Calculated properties

- (01-1)-oriented CuSb6O16S2 surface (P-1, No. 2), outermost layer O, subsurface OS: r²SCAN+rVV10 vertical relaxation of surface oxygen (negative towards the centre of the slab) -0.18 angstrom
- Zr2Zn (I4/mmm), (101) surface, ending in Zr over Zn: r2SCAN meta-GGA vertical relaxation of surface zirconium (negative towards the centre of the slab) -0.26 angstrom
- (11-22)-oriented SrSiTeO6 surface (P312, No. 149), outermost layer O, subsurface O: r2SCAN meta-GGA vertical relaxation of surface oxygen (negative towards the centre of the slab) -0.20 angstrom
- (10-11)-oriented delafossite RhPdO2 surface, outermost layer half a layer of Rh, subsurface O: r2SCAN meta-GGA vertical relaxation of surface rhodium (negative towards the centre of the slab) -0.33 angstrom
- CsTaB2O6 (Pmn21), (110) surface, ending in BO2 over 2 O: r2SCAN meta-GGA vertical relaxation of surface boron (negative towards the centre of the slab) 0.11 angstrom
- (100)-oriented GaScSr2Te5 surface (Cmc2_1, No. 36), outermost layer GaScSr2Te5, subsurface GaScSr2Te5: r²SCAN+rVV10 vertical relaxation of surface strontium (negative towards the centre of the slab) -0.21 angstrom, vertical relaxation of surface scandium (negative towards the centre of the slab) -0.61 angstrom, vertical relaxation of surface gallium (negative towards the centre of the slab) -0.42 angstrom
- Sr2SiO4 (distrontium silicate) (Fddd, No. 70), (111) surface, outermost layer Sr, subsurface O: r2SCAN meta-GGA vertical relaxation of surface strontium (negative towards the centre of the slab) -0.12 angstrom
- (0001)-oriented Al3Th surface (P6_3/mmc, No. 194), outermost layer Al3Th, subsurface Al3Th: r2SCAN meta-GGA vertical relaxation of surface thorium (negative towards the centre of the slab) -0.12 angstrom, vertical relaxation of surface aluminum (negative towards the centre of the slab) 0.11 angstrom
- (010)-oriented In6Ni3La surface (Pmmn, No. 59), outermost layer half a layer of In, subsurface half a layer of In, Ni, LaNiIn2, Ni, 2 In, 2 In and Ni: r2SCAN meta-GGA vertical relaxation of surface indium (negative towards the centre of the slab) -0.19 angstrom
- (0001)-oriented AlZr5Sb3 surface (P6_3/mcm, No. 193), outermost layer half a layer of Zr2Al, subsurface Zr3Sb3: r2SCAN meta-GGA vertical relaxation of surface zirconium (negative towards the centre of the slab) -0.20 angstrom, vertical relaxation of surface aluminum (negative towards the centre of the slab) 0.33 angstrom
- (210)-oriented FeB-type PtNd surface, outermost layer Pt, subsurface Nd: r2SCAN meta-GGA vertical relaxation of surface platinum (negative towards the centre of the slab) -0.21 angstrom
- (010)-oriented InCo2Y4Ge4 surface (C2/m, No. 12), outermost layer InCo2Y4Ge4, subsurface InCo2Y4Ge4: r2SCAN meta-GGA vertical relaxation of surface yttrium (negative towards the centre of the slab) -0.02 angstrom, vertical relaxation of surface cobalt (negative towards the centre of the slab) -0.21 angstrom, vertical relaxation of surface indium (negative towards the centre of the slab) -0.01 angstrom
- (010)-oriented MgBF5 surface (C2/c, No. 15), outermost layer 2 F, subsurface B: r2SCAN meta-GGA vertical relaxation of surface fluorine (negative towards the centre of the slab) -0.14 angstrom
- (001)-oriented Fe4YGe2 surface (P4_2/mnm, No. 136), outermost layer Fe4YGe2, subsurface Fe4YGe2: r2SCAN meta-GGA vertical relaxation of surface yttrium (negative towards the centre of the slab) -0.02 angstrom, vertical relaxation of surface iron (negative towards the centre of the slab) -0.20 angstrom, vertical relaxation of surface germanium (negative towards the centre of the slab) 0.16 angstrom
- In6WO12 (R-3), (0001) surface, ending in 3 O over 3 O and 3 In: r2SCAN meta-GGA vertical relaxation of surface oxygen (negative towards the centre of the slab) -0.01 angstrom
- (010)-oriented VSe5 surface (Cmcm, No. 63), outermost layer 2 Se, subsurface Se: r²SCAN+rVV10 vertical relaxation of surface selenium (negative towards the centre of the slab) 0.00 angstrom
- (100)-oriented CrCaP2O7 surface (P-1, No. 2), outermost layer O, subsurface O: r²SCAN+U vertical relaxation of surface oxygen (negative towards the centre of the slab) -0.26 angstrom
- (001)-oriented VMnSbO6 surface (Pbcn, No. 60), outermost layer O, subsurface O and O: r²SCAN+U vertical relaxation of surface oxygen (negative towards the centre of the slab) 0.01 angstrom
- TiS2 (titanium(IV) sulfide) (P6_3/mmc, No. 194), (0001) surface, outermost layer S, subsurface Ti: r²SCAN+rVV10 vertical relaxation of surface sulfur (negative towards the centre of the slab) 0.01 angstrom
- (114)-oriented Cu2Ba3O5 surface (Immm, No. 71), outermost layer Cu, subsurface BaO: r2SCAN meta-GGA vertical relaxation of surface copper (negative towards the centre of the slab) -0.56 angstrom
- Na2NbO2(AsO4) (C2/c), (110) surface, ending in 2 O over Na: r2SCAN meta-GGA vertical relaxation of surface oxygen (negative towards the centre of the slab) -0.07 angstrom
- (110)-oriented alpha′-InAg3 surface, outermost layer half a layer of Ag, subsurface AgIn: r2SCAN meta-GGA vertical relaxation of surface silver (negative towards the centre of the slab) -0.31 angstrom
- (012)-oriented monoclinic lanthanum orthotantalate surface, outermost layer O, subsurface 2 O: r2SCAN meta-GGA vertical relaxation of surface oxygen (negative towards the centre of the slab) -0.23 angstrom
- (100)-oriented Cr2NiS4 surface (C2/m, No. 12), outermost layer half a layer of Ni, subsurface S: r2SCAN meta-GGA vertical relaxation of surface nickel (negative towards the centre of the slab) -0.70 angstrom
- Fe2As (diiron arsenide) (P4/nmm, No. 129), (100) surface, outermost layer Fe2As, subsurface Fe2As: r2SCAN meta-GGA vertical relaxation of surface arsenic (negative towards the centre of the slab) 0.24 angstrom
- (311)-oriented rock-salt neodymium mononitride surface, outermost layer half a layer of Nd, subsurface N: r2SCAN meta-GGA vertical relaxation of surface neodymium (negative towards the centre of the slab) -0.11 angstrom
- (010)-oriented Bi2MgBa2 surface (Cmc2_1, No. 36), outermost layer Ba, subsurface Bi: r²SCAN+rVV10 vertical relaxation of surface barium (negative towards the centre of the slab) -0.29 angstrom
- (101)-oriented scheelite-type hafnium orthosilicate surface (I4_1/a, No. 88), outermost layer HfO, subsurface O: r2SCAN meta-GGA vertical relaxation of surface oxygen (negative towards the centre of the slab) 0.26 angstrom, vertical relaxation of surface hafnium (negative towards the centre of the slab) -0.29 angstrom
- (001)-oriented SrSb2 surface (P2_1/m, No. 11), outermost layer Sb, subsurface Sr: r²SCAN+rVV10 vertical relaxation of surface antimony (negative towards the centre of the slab) -0.44 angstrom
- (013)-oriented In2SiF6 surface (Fmmm, No. 69), outermost layer In, subsurface F, F and SiF2: r²SCAN+rVV10 vertical relaxation of surface indium (negative towards the centre of the slab) -0.12 angstrom
- In2SiS3 (P-1), (100) surface, ending in In over S: r²SCAN+rVV10 vertical relaxation of surface indium (negative towards the centre of the slab) -0.58 angstrom
- (110)-oriented Bi3Se2S2 surface (C2/m, No. 12), outermost layer Se, subsurface Bi: r²SCAN+rVV10 vertical relaxation of surface selenium (negative towards the centre of the slab) -0.20 angstrom